First-principles data

DFT-LDA run on ordered Hf₀.₅Zr₀.₅Si (Pmc2₁) finished: density of states N(E) averaged over approximately EF ± 0.2 eV = 0.239 states/eV per atom
vdW-DF-cx run on HfRu, (110)-oriented film, about 9 Å thick, with Ti for the outermost Hf finished: density of states N(E) averaged over approximately EF ± 0.2 eV = 0.771 states/eV per atom
GGA-PBE run on rocksalt nickel oxide finished: density of states N(E) averaged over approximately EF ± 0.2 eV = 0.643 states/eV per atom
GGA-PBE run on VPtNi (Pmmm), (110) facet, 6.4 Å film finished: density of states N(E) averaged over approximately EF ± 0.2 eV = 0.805 states/eV per atom
GGA-PBEsol run on CrPAs (C2/m), (100) facet, 10.9 Å film (remark: doubtful) finished: density of states N(E) averaged over approximately EF ± 0.2 eV = 0.549 states/eV per atom
GGA-PBEsol run on rock-salt ScBi (Fm-3m), (001) surface, 5.9 Å film (remark: doubtful) finished: density of states N(E) averaged over approximately EF ± 0.2 eV = 0.222 states/eV per atom
GGA-PBE run on AuCuIn8 (C222) finished: density of states N(E) averaged over approximately EF ± 0.2 eV = 0.393 states/eV per atom
GGA-PBEsol run on Hf₃Ge₂ (P4/mbm) finished: density of states N(E) averaged over approximately EF ± 0.2 eV = 0.684 states/eV per atom
DFT-LDA run on Ti₂Nb₅ (C2/m) finished: density of states N(E) averaged over approximately EF ± 0.2 eV = 1.588 states/eV per atom
r²SCAN+rVV10 run on PtTe (R-3m), two-dimensional structure, 3 layers finished: density of states N(E) averaged over approximately EF ± 0.2 eV = 0.462 states/eV per atom
DFT-LDA run on CuSnO2 (P4mm) finished: density of states N(E) averaged over approximately EF ± 0.2 eV = 0.416 states/eV per atom, mean Fermi speed = 3.527 10⁵ m/s
r2SCAN meta-GGA run on Ca2CuO3 (Immm) finished: density of states N(E) averaged over approximately EF ± 0.2 eV = 0.113 states/eV per atom